Within r2SCAN, Se3W [P-42_1m] is found to have a hole mass (harmonic mean over directions) of 1.473 m_e. Within WC, Br4TlY [Cmmm] is found to have a hole mass (harmonic mean over directions) of 0.586 m_e. HfSSe3Sn [P3m1] was studied in PBE+D3(BJ) (remark: doubtful: the gap is so narrow that the bands may be inverted), where its hole mass (harmonic mean over directions) equals 0.270 m_e. ordered Hg0.125Zn0.875Se0.5S0.5 [Pm] (+2% (001) biaxial strain, out-of-plane dimension fixed) was studied in PBE, where its hole mass (harmonic mean over directions) equals 0.283 m_e, its energy relative to the unstrained cell equals 7.146 meV/atom and its mean in-plane stress, positive in tension equals 2.589 GPa. MoSSe [P-6m2] was studied in GLLB-SC, where its hole mass (harmonic mean over directions) equals 0.804 m_e. Within PBEsol, ordered Cd0.5Zn0.5Se [P-4m2] is found to have a hole mass (harmonic mean over directions) of 0.167 m_e. AsLi3Te4 [I-42m] was studied in PBE, where its hole mass (harmonic mean over directions) equals 0.711 m_e. Sr2TiSnO6 [I4/m] (-3% biaxial strain in the (100) plane) was studied in PBEsol (remark: doubtful), where its hole mass (harmonic mean over directions) equals 1.545 m_e. Al3Ga3O12W [R3] was studied in PBE, where its hole mass (harmonic mean over directions) equals 2.221 m_e. Within AM05, AlO3Sc [R32] (remark: doubtful) is found to have a hole mass (harmonic mean over directions) of 1.764 m_e. ordered GaTe0.25Se0.25S0.5 [Pm] was studied in PBEsol+SOC, where its hole mass (harmonic mean over directions) equals 0.645 m_e. Within PBE, AlGaO3 [R3c] (+3.6% biaxial strain in the (0001) plane, other dimensions held) is found to have a hole mass (harmonic mean over directions) of 1.877 m_e, an energy relative to the unstrained cell of 39.96 meV/atom and a mean in-plane stress, positive in tension of 17.57 GPa.